DFT results

LAK with a full core hole on r²SCAN geometries predicts that an O atom (of a hydroxyl; neighbours Ga at 1.88 Å (which has 4 O), In at 2.18 Å (5 O); H at 0.988 Å; 0.99 Å from the defect) at interstitial H (charge +1; as a hydroxyl; nearest metals Ga at 2.3 Å, In at 2.8 Å, In at 2.9 Å, In at 3.2 Å and In at 3.3 Å) in amorphous InGaZnO4 of low density (5.53 g/cm³) (1 eV broadening, energy scale calibrated to ZnO's measured peak) (remark: such values missed their lab check; a learned potential made the glass) has an oxygen K-edge XAS onset (0.25 Mb cross-section threshold) of 533.44 eV, an O K-edge XAS centroid (528–548 eV) of 539.51 eV, a position of the 1st of 4 absorption peaks at the O K edge of 535.7 eV, an energy position of oxygen K-edge XANES peak 2 of 4 of 537.4 eV, an O K-edge XANES peak position (peak 3 of 4) of 538.8 eV and an O K-edge XANES peak energy (peak 4 of 4) of 541.3 eV.